compound	system	method	remark	energy of the heaped or upright form less the flat-lying form [eV]
Cu_4 on clean Si(100)-p(2×2) with buckled dimers	unreacted with the surface	rev-vdW-DF2	the same calculation in r2SCAN+rVV10 missed its lab check; an atom lies within the surface	0.34
4-atom W nucleus on low-cristobalite SiO₂(101) covered with 4.9 Si-CH₃ moieties per nm²	unreacted with the surface	rev-vdW-DF2	the same calculation in r2SCAN+rVV10 missed its lab check; a lower flat form between the capping groups may have been missed; the flat form isn't level	-0.61
Sb 6-atom cluster supported on TiN(111) with a complete NH layer occupying the next layer of N sites	unreacted with the surface	RPBE	the same calculation in r2SCAN+rVV10 missed its lab check; the flat form may be barely stable, or a saddle; an idealized termination; the flat form isn't level	-1.63
rhenium cluster (n = 2) on a bare alpha-phase Al₂O₃(0001) substrate	unreacted with the surface	PBEsol	the same calculation in r2SCAN+rVV10 missed its lab check; the flat form isn't level	0.77